[r²SCAN] In0.65Sc0.35TaO4 [P2/c], chemically disordered alloy: formation energy per atom = -2.9 eV atom⁻¹
[r²SCAN] CaVO3 [R-3c]: formation energy per atom = -3.0 eV atom⁻¹
[r²SCAN] Al0.746Rh0.254 [Fm-3m], random alloy: formation energy per atom = -0.5 eV atom⁻¹
[r²SCAN] La0.375Sc0.625VO4 [I41/amd], chemically disordered alloy: formation energy per atom = -3.2 eV atom⁻¹
[r²SCAN] Ti0.5V0.5Al3 [I4/mmm], chemically disordered alloy: formation energy per atom = -0.4 eV atom⁻¹
[r²SCAN] La3B2N4 [Immm]: formation energy per atom = -1.5 eV atom⁻¹
[r²SCAN] Y0.762Hf0.238NiAl [P-62m], chemically disordered alloy: formation energy per atom = -0.6 eV atom⁻¹
[r2SCAN+rVV10] Ge0.756Mg0.244Te [R3m], chemically disordered alloy: formation energy per atom = -0.3 eV atom⁻¹
[r²SCAN] Ag0.75Hf0.25 [P63/mmc], chemically disordered alloy: formation energy per atom = 0.1 eV atom⁻¹
[r²SCAN] Y0.75Sr0.25B6 [Pm-3m], random alloy: formation energy per atom = -0.5 eV atom⁻¹
[r²SCAN] V0.233Ni0.767B [Cmcm], chemically disordered alloy: formation energy per atom = -0.3 eV atom⁻¹
[r2SCAN+U] Zn0.125Mg0.875V2O4 [I41/a], random alloy: formation energy per atom = -2.7 eV atom⁻¹
[r2SCAN+rVV10] AgScP2Se6 [P-31c]: formation energy per atom = -0.6 eV atom⁻¹
[r²SCAN] CoSn1.5Zr0.5 [I4/mcm], random alloy: formation energy per atom = -0.1 eV atom⁻¹
[r²SCAN] Y0.667In5.333WO12 [R-3], chemically disordered alloy: formation energy per atom = -2.1 eV atom⁻¹